Calculated properties

Crystal & Symmetry & Method & Result \\
\hline
In1 N2 Sc3 & P6_3/mmc, no. 194 & r2SCAN meta-GGA & orientation-averaged linear CTE (1000 K) 10.0 ppm/K; orientation-averaged linear CTE (1300 K) 10.1 ppm/K \\
As1 Mn1 Rh1 & P-62m, no. 189 & r2SCAN meta-GGA & orientation-averaged linear CTE (1000 K) 14.5 ppm/K \\